Simulation summary

formula  space group  case  functional  result  expt.
monteponite (CdO)  -  -  r²SCAN  ρ_calc 8.18 g/cm3  density = 8.15 g/cm³ (293 K, crystalline)
Hg3K2Te4  C222, orthorhombic  -  HSEsol  magnetic moment per atom 0.00 μB per atom  -
BaRb4S3  Imm2, orthorhombic  treated as non-magnetic  r²SCAN  mean atomic volume 42.2 A^3/atom  -
MgNa5GeSb  P-6m2, hexagonal  -  HSE06 with spin-orbit coupling  minimum direct gap minus fundamental gap from HSE06 with spin-orbit coupling 0.00 eV; SOC-induced band gap narrowing (HSE06) 0.08 eV  -
Zn2Pt3Mn  P4/mmm, tetragonal  -  GGA-PBE  magnetic moment per atom 0.00 μB per atom  -
Tl2O2F  C2/m  -  r2SCAN+rVV10  mean atomic volume 19.7 A^3/atom  -
Mn2PN3  Imm2, orthorhombic  -  r2SCAN+rVV10  magnetic moment per atom 0.00 μB per atom  -
CoLi4O2F3  R-3m, rhombohedral  -  r2SCAN+rVV10  magnetic moment per atom 0.00 μB per atom  -
Mn7MgO8  P-42m, tetragonal  -  r2SCAN+U  ρ_calc 4.27 g/cm3; ΔE vs. competing phases 24 meV per atom  -
CuBa4O6  I4/mmm, tetragonal  -  r²SCAN  magnetic moment per atom 0.00 μB per atom  -
CsAuS  Pmma  -  HSE06  theoretical smallest direct gap 2.44 eV  -
Sn2P2S6  P-31c, trigonal  -  r2SCAN+rVV10  formation energy from the elements -0.35 eV atom⁻¹  -
Fe4BaRaO8  P-31m, trigonal  -  r2SCAN+U  ρ_calc 5.29 g/cm3  -
MnFeO3  Cc  -  r²SCAN  theoretical smallest direct gap 0.74 eV  -
MnAgCs2Cl6  I4/mmm, tetragonal  -  GGA-PBE  magnetic moment per atom 0.40 μB per atom  -
TcCoSr2O6  C2/m, monoclinic  -  r2SCAN+U  highest magnetic moment on any atom 2.62 Bohr magnetons; saturation magnetic polarisation Js 0.00 T; energy by which FM order is favored over the best competing order -2 meV per magnetic atom  -